Simulation summary

When a surface O atom (bonded to Si, and to Si of the adsorbate; 0.3 Å below the adsorbate-free surface's top heavy atom) beside reacted Si(OEt)4 (split into C6H15O3Si (on O) and C2H5O (on Si)) on dehydrated amorphous SiO2 with strained, exposed Si sites and 1.4 free OH/nm² (coverage 0.69 per nm²) is calculated with HSE06 ΔSCF on r2SCAN+rVV10 geometries (remark: its lab check passed, but had no case like this; one small patch, and a learned potential made the glass; the surface is metastable, as it has a lower form; other products may be lower), the BE(O 1s) relative to E_vac of the surface prior to adsorption (single-line experimental calibration) is 537.96 eV and the O 1s binding energy shift relative to the substrate peak is -0.20 eV.